First-principles data

When the reaction OH* + AcOH → OAc* + H2O (AcOH = acetic acid) on amorphous SiO2 with 4.1 OH per 100 Å² of surface (1.45 nm² supercell) is calculated with rev-vdW-DF2//r²SCAN+rVV10 (remark: not checked against measurements; one patch of a glass that a learned potential made; the slab has a lower form), the reaction energy (from the separated reactants to the adsorbed products) is -0.46 eV, the reaction energy (from the separated reactants to the separated products) is 0.08 eV, the reaction energy (from the separated reactants to the separated products, with the surface annealed) is -0.14 eV and the desorption energy of the gaseous product is 0.53 eV.
When a Cr_Al center in α-Al2O3 (space group R-3c) is calculated with r²SCAN with HSE06 band edges (remark: this method missed its lab check on levels), the zero phonon line (electron capture at charge +1) is 6.14 eV, the relaxation energy (electron capture at charge +1) is 1.10 eV, the mean phonon energy (electron capture at charge +1) is 94 meV, the lower bound on the Huang Rhys factor (electron capture at charge +1) is 11.7, the classical barrier to nonradiative capture (electron capture at charge +1) is 5.80 eV and the emission width at 300 K (electron capture at charge +1) is 0.78 eV.